At the DFT-PBEsol level, Sn substituting for Ga (SnGa) in monoclinic Ag2 Ga2 S3 Te1 (C2) (1 of 8 replaced) shows a substitutional energy of 1.35 eV.